First-principles data

| Crystal | Symmetry | Method | Remark | Result |
|---|---|---|---|---|
| Sr2Cu3Ge | R-3m | PBEsol | - | elastic constant C33 93.51 GPa; elastic constant C44 23.89 GPa; Drude plasma energy (mean over directions) 4.820 eV; Drude plasma energy (in the basal plane) 4.329 eV; Drude plasma energy (along c) 5.678 eV; resistivity times mean free path, ρλ (mean over directions) 13.66 10⁻¹⁶ Ω m² |
| Cs2AsCl5 | I4mm, #107 | PBEsol | - | elastic constant C33 17.76 GPa; elastic constant C44 7.02 GPa; Poisson's ratio (Hill average) 0.268; longitudinal speed of sound in a polycrystal 2.394 km/s; transverse speed of sound in a polycrystal 1.347 km/s; elastic Debye temperature 138.2 K |
| Ca2PdAgP2 | P-6m2, #187 | PBEsol | - | elastic constant C33 91.36 GPa; elastic constant C44 32.46 GPa; Drude plasma energy (mean over directions) 3.995 eV; Drude plasma energy (in the basal plane) 4.889 eV; resistivity times mean free path, ρλ (mean over directions) 24.70 10⁻¹⁶ Ω m²; resistivity times mean free path, ρλ (in the basal plane) 16.58 10⁻¹⁶ Ω m² |
| Ru2CoAl3 | P4/mmm | optB88-vdW | - | elastic constant C33 318.7 GPa; elastic constant C44 115.7 GPa; Poisson's ratio (Hill average) 0.272; longitudinal speed of sound in a polycrystal 6.761 km/s; transverse speed of sound in a polycrystal 3.783 km/s; elastic Debye temperature 534.0 K |
| BaLaGa4 | P6/mmm, #191 | HSE06 | - | elastic constant C33 90.44 GPa; elastic constant C44 34.71 GPa; Poisson's ratio (Hill average) 0.187; longitudinal speed of sound in a polycrystal 4.366 km/s; transverse speed of sound in a polycrystal 2.709 km/s; elastic Debye temperature 298.4 K |
| ordered Mg0.4Cd0.6Te | I-4m2, #119 | r2SCAN | - | elastic constant C33 49.39 GPa; elastic constant C44 19.41 GPa; Poisson's ratio (Hill average) 0.342; longitudinal speed of sound in a polycrystal 3.437 km/s; transverse speed of sound in a polycrystal 1.683 km/s; elastic Debye temperature 172.6 K |
| B5N4P | I-4m2, #119 | PBEsol | - | elastic constant C33 642.1 GPa; elastic constant C44 344.4 GPa; Poisson's ratio (Hill average) 0.145; Vickers hardness (empirical estimate) 43.97 GPa; longitudinal speed of sound in a polycrystal 14.33 km/s; transverse speed of sound in a polycrystal 9.236 km/s |
| PtSnS2Te2 | P3m1, #156 | rVV10 | doubtful: it relaxed to a cell whose proportions differ from the given one's by over 8% | elastic constant C33 39.13 GPa; elastic constant C44 10.89 GPa; Poisson's ratio (Hill average) 0.363 |
| Zr3S2Se4 | R3, #146 | GFN1-xTB (tight binding) | doubtful: it relaxed to a cell whose proportions differ from the given one's by over 8% | elastic constant C33 54.56 GPa; elastic constant C44 7.80 GPa; Poisson's ratio (Hill average) 0.328 |
| La3C2 | P-3m1, #164 | PBEsol | - | elastic constant C33 50.52 GPa; elastic constant C44 4.73 GPa; Drude plasma energy (mean over directions) 2.457 eV; Drude plasma energy (in the basal plane) 2.812 eV; Drude plasma energy (along c) 1.514 eV; resistivity times mean free path, ρλ (mean over directions) 29.61 10⁻¹⁶ Ω m² |
| ZrSc7Bi4 | I-42m, #121 | PBEsol | - | elastic constant C33 158.5 GPa; elastic constant C44 27.81 GPa; Poisson's ratio (Hill average) 0.293; longitudinal speed of sound in a polycrystal 4.090 km/s; transverse speed of sound in a polycrystal 2.214 km/s; elastic Debye temperature 256.1 K |
| CdIr2Sn2 | P-3m1, #164 | HSE06 | - | elastic constant C33 256.4 GPa; elastic constant C44 61.45 GPa; Poisson's ratio (Hill average) 0.334; longitudinal speed of sound in a polycrystal 4.230 km/s; transverse speed of sound in a polycrystal 2.111 km/s; elastic Debye temperature 263.1 K |
| HfNb2C2N | P3m1, #156 | PBEsol | - | elastic constant C33 508.7 GPa; elastic constant C44 224.7 GPa; Drude plasma energy (mean over directions) 5.881 eV; Drude plasma energy (in the basal plane) 6.199 eV; Drude plasma energy (along c) 5.186 eV; resistivity times mean free path, ρλ (mean over directions) 10.30 10⁻¹⁶ Ω m² |
| HfTa2CN2 | I4mm, #107 | PBEsol | - | elastic constant C33 549.8 GPa; elastic constant C44 118.3 GPa; Drude plasma energy (mean over directions) 7.768 eV; Drude plasma energy (in the basal plane) 9.320 eV; Drude plasma energy (along c) 2.702 eV; resistivity times mean free path, ρλ (mean over directions) 7.911 10⁻¹⁶ Ω m² |
| YZr2N3 | P-3m1, #164 | HSE06 | - | elastic constant C33 445.1 GPa; elastic constant C44 177.0 GPa; Poisson's ratio (Hill average) 0.218; longitudinal speed of sound in a polycrystal 8.149 km/s; transverse speed of sound in a polycrystal 4.894 km/s; elastic Debye temperature 692.8 K |
| YZnGa | P63mc | HSE12 | - | elastic constant C33 129.3 GPa; elastic constant C44 79.42 GPa; Poisson's ratio (Hill average) 0.168; longitudinal speed of sound in a polycrystal 5.216 km/s; transverse speed of sound in a polycrystal 3.294 km/s; elastic Debye temperature 396.2 K |
| HfCo2B2 | I4/mmm, #139 | HSE06 | - | elastic constant C33 417.2 GPa; elastic constant C44 207.8 GPa; Poisson's ratio (Hill average) 0.206; longitudinal speed of sound in a polycrystal 6.957 km/s; transverse speed of sound in a polycrystal 4.234 km/s; elastic Debye temperature 647.2 K |
| SrPt3P | I4mm, #107 | PBEsol | - | elastic constant C33 250.5 GPa; elastic constant C44 63.69 GPa; Drude plasma energy (mean over directions) 3.771 eV; Drude plasma energy (in the basal plane) 3.368 eV; Drude plasma energy (along c) 4.470 eV; resistivity times mean free path, ρλ (mean over directions) 12.73 10⁻¹⁶ Ω m² |
| RbLiZnSe2 | I-4m2, #119 | PBEsol | - | elastic constant C33 43.86 GPa; elastic constant C44 13.78 GPa; Poisson's ratio (Hill average) 0.241; longitudinal speed of sound in a polycrystal 3.433 km/s; transverse speed of sound in a polycrystal 2.006 km/s; elastic Debye temperature 230.8 K |
| YRuSi | P4/nmm, #129 | PBEsol | - | elastic constant C33 152.0 GPa; elastic constant C44 47.25 GPa; Drude plasma energy (mean over directions) 3.425 eV; Drude plasma energy (in the basal plane) 3.389 eV; Drude plasma energy (along c) 3.494 eV; resistivity times mean free path, ρλ (mean over directions) 15.86 10⁻¹⁶ Ω m² |
| BaPt2B2C | I4/mmm, #139 | PBEsol | - | elastic constant C33 307.7 GPa; elastic constant C44 69.95 GPa; Drude plasma energy (mean over directions) 3.593 eV; Drude plasma energy (in the basal plane) 3.555 eV; Drude plasma energy (along c) 3.668 eV; resistivity times mean free path, ρλ (mean over directions) 26.68 10⁻¹⁶ Ω m² |
| Nb3Ru4Ag | I4/mmm, #139 | PBEsol | - | elastic constant C33 337.4 GPa; elastic constant C44 105.3 GPa; Poisson's ratio (Hill average) 0.329; longitudinal speed of sound in a polycrystal 5.891 km/s; transverse speed of sound in a polycrystal 2.973 km/s; elastic Debye temperature 399.6 K |
| ScHf2Ir3 | P4/mmm | HSE06 | - | elastic constant C33 315.4 GPa; elastic constant C44 91.31 GPa; Poisson's ratio (Hill average) 0.295; longitudinal speed of sound in a polycrystal 4.499 km/s; transverse speed of sound in a polycrystal 2.427 km/s; elastic Debye temperature 313.1 K |
| BaHSI | P63mc | HSE06 | - | elastic constant C33 24.02 GPa; elastic constant C44 7.26 GPa; Poisson's ratio (Hill average) 0.333; longitudinal speed of sound in a polycrystal 2.704 km/s; transverse speed of sound in a polycrystal 1.354 km/s; elastic Debye temperature 139.2 K |